DFT results

LaFe2Zn2C [P4/mmm, #123], in the LaRu2Zn2C lattice by r2SCAN+rVV10 => density of states within about 0.2 eV of the Fermi level 0.660 states/eV per atom, spin polarisation near the Fermi level -24.10 %, largest spin moment on one atom 2.633 μB
AlV4Mo5 [P4/mmm, #123], in the AlNb4Mo5 lattice by OFR2 => density of states within about 0.2 eV of the Fermi level 1.200 states/eV per atom
Cr4SiC2P [P-6m2, #187], in the Nb4SiC2P lattice by r²SCAN => density of states within about 0.2 eV of the Fermi level 0.271 states/eV per atom, spin polarisation near the Fermi level 13.57 %, largest spin moment on one atom 2.994 μB
Pt7Ge [Fm-3m, #225], ε_[110] = -2%, uniaxial by PBEsol => density of states within about 0.2 eV of the Fermi level 1.051 states/eV per atom, energy relative to the unstrained cell 3.884 meV/atom, uniaxial stress, positive in tension -4.522 GPa
FeRh4AuGa2 [P4/mmm] by LDA => density of states within about 0.2 eV of the Fermi level 0.720 states/eV per atom, spin polarisation near the Fermi level 8.59 %, shear modulus (Hill average) 67.90 GPa, Young's modulus (Hill average) 185.7 GPa, elastic constant C11 302.6 GPa, elastic constant C12 165.6 GPa
tetragonal SrRuO3 [I4/mcm, #140], P = 4.5 GPa by r²SCAN => density of states within about 0.2 eV of the Fermi level 0.235 states/eV per atom, spin polarisation near the Fermi level -90.37 %, largest spin moment on one atom 1.420 μB [lab value: SrRuO3 (perovskite, Pnma) at ambient pressure: ordered moment 1.4 μB (for Ru, neutron diffraction)]
TaNi7 [Fm-3m, #225] by PBEsol+SOC => density of states within about 0.2 eV of the Fermi level 1.312 states/eV per atom, largest orbital moment on one atom, in size 0.030 μB
Cu2Se [Cmcm, #63] by WC => density of states within about 0.2 eV of the Fermi level 0.071 states/eV per atom
Ni2PdCuSn4 [P-3m1] by SCAN+rVV10 => density of states within about 0.2 eV of the Fermi level 0.473 states/eV per atom
Ba2SnBi5 [I4mm, #107], in the Ba2AlBi5 lattice by r²SCAN => density of states within about 0.2 eV of the Fermi level 0.413 states/eV per atom, shear modulus (Hill average) 14.76 GPa, Young's modulus (Hill average) 39.15 GPa, elastic constant C11 72.47 GPa, elastic constant C12 27.24 GPa, elastic constant C13 26.86 GPa
TiSe2 [R-3m, #166] by HSE12s => density of states within about 0.2 eV of the Fermi level 0.065 states/eV per atom
Sb2O2Se [Immm, #71], P = 1.5 GPa by PBEsol => density of states within about 0.2 eV of the Fermi level 0.089 states/eV per atom
WPt2Se3Te3 [Cm, #8], P = 4 GPa by rVV10 => density of states within about 0.2 eV of the Fermi level 0.645 states/eV per atom
B11 TiAu [P4/nmm, #129], (001) biaxial strain, ε = -1% by r²SCAN => density of states within about 0.2 eV of the Fermi level 0.477 states/eV per atom, mean Fermi velocity 4.350 10⁵ m/s, energy relative to the unstrained cell 1.728 meV/atom, mean in-plane stress, positive in tension -1.608 GPa
Ta6IrRh [Pm-3, #200] by r²SCAN => density of states within about 0.2 eV of the Fermi level 0.368 states/eV per atom
Ti2FeIr2CuGa2 [P-4m2, #115] by BEEF-vdW => density of states within about 0.2 eV of the Fermi level 0.471 states/eV per atom, spin polarisation near the Fermi level 20.24 %, largest spin moment on one atom 1.558 μB
Pt [R-3m, #166], (0001) biaxial strain, ε = +2% by optB88-vdW => density of states within about 0.2 eV of the Fermi level 1.982 states/eV per atom, mean Fermi velocity 3.111 10⁵ m/s
NiCuAg [Imma, #74], P = 4.5 GPa by r2SCAN+rVV10+SOC => density of states within about 0.2 eV of the Fermi level 0.684 states/eV per atom
ZrSnSSe3 [Cm, #8], (100) biaxial strain, ε = +0.8% by LDA => density of states within about 0.2 eV of the Fermi level 0.257 states/eV per atom
MgY2Ni4Si3 [P-4m2], +1.5% biaxial strain in the (110) plane by PBEsol+SOC => density of states within about 0.2 eV of the Fermi level 0.682 states/eV per atom
OsSn2 [I4/mcm] by OFR2 => density of states within about 0.2 eV of the Fermi level 0.751 states/eV per atom
YTiH6 [Fm-3m] by PBEsol => density of states within about 0.2 eV of the Fermi level 0.630 states/eV per atom, spin polarisation near the Fermi level 88.51 %, largest spin moment on one atom 0.671 μB
Cr2MoVN4 [P-6m2], -1.5% biaxial strain in the (0001) plane by HSE06 => density of states within about 0.2 eV of the Fermi level 0.322 states/eV per atom, energy relative to the unstrained cell 9.927 meV/atom, mean in-plane stress, positive in tension -12.45 GPa
Ni3Pt [P63/mmc, #194], in the Ni3Fe lattice by HSE06 => density of states within about 0.2 eV of the Fermi level 0.322 states/eV per atom, spin polarisation near the Fermi level -34.26 %, largest spin moment on one atom 0.979 μB
Sc4HfCd5 [P4/mmm, #123] by TM => density of states within about 0.2 eV of the Fermi level 0.969 states/eV per atom
CdAg3 [Cmcm, #63] by r²SCAN => density of states within about 0.2 eV of the Fermi level 0.225 states/eV per atom, energy relative to the Pm-3m structure 13.82 meV/atom
MnP-type RuP, P = 4 GPa by optB88-vdW => density of states within about 0.2 eV of the Fermi level 0.543 states/eV per atom
Mo3Rh2Cu3 [R32, #155] by MS1 => density of states within about 0.2 eV of the Fermi level 0.751 states/eV per atom
La2CuN3 [Immm, #71] by BEEF-vdW => density of states within about 0.2 eV of the Fermi level 0.712 states/eV per atom, largest spin moment on one atom 0.000 μB
InGe2Te3 [Immm, #71], (001) biaxial strain, ε = -1.5% by HISS+SOC => density of states within about 0.2 eV of the Fermi level 0.245 states/eV per atom
Fe2PtPd3Ni2 [Pmmm] by r²SCAN => density of states within about 0.2 eV of the Fermi level 0.650 states/eV per atom, spin polarisation near the Fermi level -56.10 %, largest spin moment on one atom 3.414 μB
TaCoAg [Cmcm], +1.6% uniaxial strain along [010] by PBEsol => density of states within about 0.2 eV of the Fermi level 0.627 states/eV per atom, energy relative to the unstrained cell 1.812 meV/atom, uniaxial stress, positive in tension 2.557 GPa